Calculated properties

With B3LYP-D4/C-PCM, we obtain for the aqueous cleavage of the In-O bond of In(OH)2(H2O)-OSn(OH)3 (a cluster model of an oxide of In, Ga, Zn or Sn, such as IGZO or ITO) by oxalic acid (with 3 extra explicit water molecules and 1 M etchant, route where the new group first attaches to the metal) (remark: this method missed its lab check; the metal has fewer neighbors than in many solids, so may react far more easily than its film; the metal may hold too few waters; ωB97M-V's barriers on metals are below measured ones; forms with a further bridge, which can be much lower, were left out) a Gibbs energy rise at 25 °C (between the two points that set ωB97M-V's barrier) of 53.3 kJ/mol.
With B3LYP-D4/C-PCM, we obtain for the aqueous cleavage of the Ge-Si bond of GeH2(OH)-SiH3 (a cluster model of SiGe) by F⁻ (3 further explicit waters, etchant at 1 mol/L, associative path) (remark: this method missed its lab check; ωB97M-V's barriers for Ge and SiGe are far above those from measured etch rates) a Gibbs energy rise at 25 °C (between the two points that set ωB97M-V's barrier) of 152.4 kJ/mol.
With B3LYP-D4/C-PCM, we obtain for the aqueous cleavage of the Si-O bond of SiF-O at a corner of the cage Si4O6, whose other corners bear H (a cluster model of SiO2) by HF2⁻ (extra explicit waters: 3, etchant: 1 M, mechanism: associative) (remark: this method missed its lab check) a Gibbs energy rise at 25 °C (between the two points that set ωB97M-V's barrier) of 28.0 kJ/mol.
With B3LYP-D4/C-PCM, we obtain for the aqueous oxidation of the Si-H bond of Si(OSiH3)(SiH3)2-H (a cluster model of silicon's native oxide) by HO2⁻ (3 extra explicit H2O, [etchant] = 1 M, multistep oxidation pathway) (remark: this method missed its lab check) a Gibbs energy rise at 25 °C (between the two points that set ωB97M-V's barrier) of 37.8 kJ/mol.
Calculations on aqueous In-Sb scission with HCl as the etching species (In(OH)2(H2O)-SbH2 cluster for InSb) (3 more waters included explicitly, 1 mol dm⁻³ etchant with its components already associated, metal first takes up the new ligand) with B3LYP-D4/C-PCM (remark: this method missed its lab check; the metal has fewer neighbors than in many solids, so may react far more easily than its film; the metal may hold too few waters; ωB97M-V's barriers on metals are below measured ones) yield a Gibbs energy rise at 25 °C (between the two points that set ωB97M-V's barrier) of 135.4 kJ/mol.
With B3LYP-D4/C-PCM, we obtain for the wet-etch step in which aqueous F⁻ breaks the Si-O bond of the SiO2 cluster model Si(OSiH3)(OH)2-OSiH3 (extra explicit waters: 3, etchant: 1 M, mechanism: associative) (remark: this method missed its lab check) a Gibbs energy rise at 25 °C (between the two points that set ωB97M-V's barrier) of 75.7 kJ/mol.
Calculations on acid hydrolysis of the Si–N bond in the SiCN cluster model Si(OH)3-NHCH3 by aqueous H3O⁺ (extra explicit waters: 3, etchant: 1 M, mechanism: associative) with B3LYP-D4/C-PCM (remark: this method missed its lab check; ωB97M-V's Si-N barriers are far below those from measured etch rates) yield a Gibbs energy rise at 25 °C (between the two points that set ωB97M-V's barrier) of 26.1 kJ/mol.
Calculations on the aqueous cleavage of the Si-O bond of Si(OPO(OH)2)(OSiH3)2-OSiH3 (a cluster model of SiO2) by F⁻ (extra explicit waters: 3, etchant: 1 M, mechanism: associative) with B3LYP-D4/C-PCM (remark: this method missed its lab check) yield a Gibbs energy rise at 25 °C (between the two points that set ωB97M-V's barrier) of 19.2 kJ/mol.
With B3LYP-D4/C-PCM, we obtain for the aqueous cleavage of the Si-F bond of Si(OSiH3)(OH)2-F (a cluster model of fluorinated SiO2) by acid hydrolysis with H3O⁺ (extra explicit waters: 3, etchant: 1 M, mechanism: associative) (remark: this method missed its lab check; probably too high, as the hydronium must stay beside the bond) a Gibbs energy rise at 25 °C (between the two points that set ωB97M-V's barrier) of 103.6 kJ/mol.
With B3LYP-D4/C-PCM, we obtain for the aqueous cleavage of the Si-H bond of Si(GeH3)(SiH3)2-H (a cluster model of SiGe) by F⁻ (3 further explicit waters, etchant at 1 mol/L, associative path) (remark: this method missed its lab check) a Gibbs energy rise at 25 °C (between the two points that set ωB97M-V's barrier) of 137.9 kJ/mol.
Calculations on the aqueous oxidation of the Ge-Ge bond of GeF3-GeH3 (a cluster model of germanium) by peracetic acid (3 further explicit waters, etchant at 1 mol/L, multistep oxidation) with B3LYP-D4/C-PCM (remark: this method missed its lab check; B3LYP-D4 and ωB97M-V disagree, so the saddle may be misplaced; ωB97M-V's barriers for Ge and SiGe are far above those from measured etch rates) yield a Gibbs energy rise at 25 °C (between the two points that set ωB97M-V's barrier) of 43.5 kJ/mol.
With B3LYP-D4/C-PCM, we obtain for aqueous Zr–N bond scission via acid hydrolysis with H3O⁺ in a Zr(OH)3-NH2 cluster representing the oxidized surface of zirconium nitride (hydrolysis reaction, 3 additional explicit waters, etchant concentration 1 mol/L) (remark: this method missed its lab check; the metal has fewer neighbors than in many solids, so may react far more easily than its film; the metal may hold too few waters; ωB97M-V's barriers on metals are below measured ones) a Gibbs energy rise at 25 °C (between the two points that set ωB97M-V's barrier) of 53.0 kJ/mol.